{"formula": "clean GaN(10-10)", "case": "reaction B(C2H5)3(g) → B(C2H5)2* + C2H5* (dissociative adsorption; B(C2H5)2 goes to the N atom and C2H5 to the Ga atom) at two bonded surface atoms (bare Ga and bare N), 1.32 nm² cell", "xc": "rev-vdW-DF2//r²SCAN+rVV10", "remark": "not checked against measurements", "adsorption energy prior to reaction, negative for binding [eV]": -1.42, "energy of reaction, from isolated reactants to product [eV]": -2.46}
{"formula": "Si(100)-(2×1) passivated with one H per dimer atom (two per dimer)", "case": "etch step (*Ge)2(*GeH)SiH + HCl(g) → (*Ge)2SiHCl + *GeH2 (HCl breaking the Si-Ge dimer bond; Ge in place of three of the site's Si neighbours), 1.18 nm² slab cell", "xc": "ωB97M-V//r²SCAN+rVV10 with a CCSD(T) cluster correction", "remark": "not checked against measurements", "pre-reaction adsorption energy, negative for a bound state [eV]": -0.15, "reaction energy referenced to the separated reactants [eV]": -0.80}
{"formula": "OH-terminated α-cristobalite SiO2(101) with 4.9 OH nm⁻² as single silanols", "case": "reaction O-SiH(NMe2)2* + NH2 → O-Si(NMe2)2* + NH3 (hydrogen abstraction by a radical; following O-H* + SiH(NMe2)3 → O-SiH(NMe2)2* + HNMe2; the grafted Si is bonded to one O of the surface), A_cell = 1.63 nm²", "xc": "r²SCAN+rVV10", "remark": "not checked against measurements; no other adsorption site was searched", "adsorption energy prior to reaction (negative values indicate binding) [eV]": -0.35}
{"formula": "amorphous Al2O3 with 7.2×10¹⁴ OH/cm²", "case": "reaction O-H* + SiMe3(NMe2) → O-SiMe3* + HNMe2 (first ligand exchange), in-plane supercell area 1.11 nm²", "xc": "r²SCAN+rVV10", "remark": "not checked against measurements; one patch of a glass that a learned potential made", "adsorption energy prior to reaction, negative for binding [eV]": -1.16, "energy of reaction between isolated reactants and isolated products [eV]": -1.03, "E(separated products, best site found) − E(separated reactants) [eV]": -1.09, "reaction energy from separated reactants to adsorbed products, before desorption [eV]": -1.70, "E_des of the gaseous product [eV]": 0.66}
{"formula": "AlN(10-10), with one NH2 on each top Al and one H on each top N", "case": "reaction N-AlMe(OiPr)* + H → N-Al(OiPr)(CH2)* + H2 (hydrogen abstraction by a radical; following N-H* + AlMe2(OiPr) → N-AlMe(OiPr)* + CH4; the grafted Al is bonded to one N and one NH2 of the surface), 0.93 nm² cell", "xc": "rev-vdW-DF2//r²SCAN+rVV10", "remark": "not checked against measurements", "adsorption energy prior to reaction, negative for binding [eV]": -0.34, "energy of reaction between isolated reactants and isolated products [eV]": -0.34, "reaction energy from separated reactants to adsorbed products, before desorption [eV]": -0.39, "E_des of the gaseous product [eV]": 0.05}
{"formula": "bare Nb(110) surface", "case": "etch step SF6(g) → 5 F (each on 3 Nb) + SF (on 3 Nb) (SF6 breaking its S-F bond), 1.23 nm² slab cell", "xc": "rev-vdW-DF2//r²SCAN+rVV10", "remark": "not checked against measurements", "pre-reaction adsorption energy, negative for a bound state [eV]": -0.18, "reaction energy referenced to the separated reactants [eV]": -15.03}
{"formula": "amorphous HfO2 slab with an areal density of 6.7 OH per nm²", "case": "etch step HBr(g) → Br (held as an anion, near the surface but with no covalent bond to it) + H (on 1 O) (HBr splitting its H-Br bond, starting over Hf and O), 1.19 nm² slab cell", "xc": "RPBE//r²SCAN+rVV10", "remark": "not checked against measurements; one patch of a glass that a learned potential made", "pre-reaction adsorption energy, negative for a bound state [eV]": 0.02, "reaction energy referenced to the separated reactants [eV]": -0.77}
{"formula": "LaF3(0001)", "case": "ligand transfer F* + AlCl(CH3)2 → Cl* + AlF(CH3)2, which hands Cl to a top La atom (originally bonded to 9 F), 1.33 nm² cell", "xc": "rev-vdW-DF2//r²SCAN+rVV10", "remark": "not checked against measurements", "pre-reaction adsorption energy, negative for a bound state [eV]": -1.62, "E_rxn, isolated reactants to isolated products [eV]": -0.35, "reaction energy from the separated reactants to the adsorbed products, before desorption [eV]": -2.15, "desorption energy (E_des) of the gas-phase product [eV]": 1.81}
{"formula": "H-terminated Si0.5Ge0.5(100)-(2×1) with one H per dimer atom", "case": "etch step (*Ge)(*GeH)(*Si)Si(OH) + H2O(g) → (*Ge)(*Si)Si(OH)2 + *GeH2 (H2O breaking the Si-Ge dimer bond), Si site, nearest neighbors before the step: O 1.66 Å, Si 2.36 Å, Ge 2.40 Å, Ge 2.46 Å, bond broken: 2.46 Å, cell area: 1.22 nm²", "xc": "rev-vdW-DF2//r²SCAN+rVV10", "remark": "not checked against measurements; one random arrangement of the alloy", "pre-reaction adsorption energy (negative = favorable) [eV]": -0.43, "ΔE_rxn from isolated reactants to product [eV]": -0.92}
{"formula": "β-Si3N4(0001) with 6.0 NH2 and 6.0 NH per nm²", "case": "reaction N-H* + SiH3(NMe2) → N-SiH3* + HNMe2 (first ligand exchange), 1.50 nm² cell", "xc": "rev-vdW-DF2//r²SCAN+rVV10", "remark": "not checked against measurements", "adsorption energy prior to reaction (negative values indicate binding) [eV]": -0.35, "E(separated products) − E(separated reactants) [eV]": -0.29, "reaction energy from isolated reactants to adsorbed products (before desorption) [eV]": -0.52, "desorption energy E_des of the gaseous product [eV]": 0.23}
{"formula": "OH-covered a-InGaZnO4 with 6.9 OH sites per nm²", "case": "reaction O-H* + AlMe2(OiPr) → O-AlMe(OiPr)* + CH4 (first ligand exchange), A_cell = 1.16 nm²", "xc": "RPBE//r²SCAN+rVV10", "remark": "not checked against measurements; includes a rearrangement of the surface; one patch of a glass that a learned potential made", "adsorption energy prior to reaction (negative values indicate binding) [eV]": -1.24}
{"formula": "pristine InAs(110) surface", "case": "reaction HfCl4 → HfCl3* + Cl* (dissociative adsorption), in-plane supercell area 1.57 nm²", "xc": "ωB97M-V//r²SCAN+rVV10", "remark": "not checked against measurements", "adsorption energy prior to reaction, negative for binding [eV]": -1.36, "energy of reaction, from isolated reactants to product [eV]": -0.93}
{"formula": "clean (10-10)-oriented GaN with a lone aluminum atom in the closest of the like top-layer sites not bonded to the reaction site", "case": "reaction NH3(g) → NH2* + H* (dissociative adsorption; NH2 goes to the Ga atom and H to the N atom) at two bonded surface atoms (bare Ga and bare N), in-plane supercell area 1.32 nm²", "xc": "r²SCAN+rVV10", "remark": "not checked against measurements; the adsorbed state is at another site", "adsorption energy prior to reaction, negative for binding [eV]": -2.02}
{"formula": "4H-SiC(11-20) with all other sites capped by H", "case": "reaction SiH2Cl2(g) → SiHCl2* + H* (dissociative adsorption; SiHCl2 goes to the C atom and H to the Si atom) at two bonded surface atoms (bare Si and bare C), in-plane supercell area 1.07 nm²", "xc": "r²SCAN+rVV10", "remark": "not checked against measurements", "adsorption energy prior to reaction, negative for binding [eV]": -0.50, "energy of reaction, from isolated reactants to product [eV]": -2.46}
{"formula": "otherwise hydrogen-covered germanium (001)-(2×1) surface", "case": "reaction NH3(g) → NH2* + H* (dissociative adsorption) at the two atoms of one dimer (bare Ge and bare Ge), in-plane supercell area 2.56 nm²", "xc": "HSE06-D3(BJ)//r²SCAN+rVV10", "remark": "not checked against measurements", "adsorption energy prior to reaction, negative for binding [eV]": -1.12, "energy of reaction, from isolated reactants to product [eV]": -1.08}
{"formula": "clean (10-10)-oriented GaN with a lone indium atom in the closest of the like top-layer sites not bonded to the reaction site", "case": "reaction NH3(g) → NH2* + H* (dissociative adsorption; NH2 goes to the Ga atom and H to the N atom) at two bonded surface atoms (bare Ga and bare N), in-plane supercell area 1.32 nm²", "xc": "HSE06-D3(BJ)//r²SCAN+rVV10", "remark": "not checked against measurements; the adsorbed state is at another site", "adsorption energy prior to reaction, negative for binding [eV]": -1.67}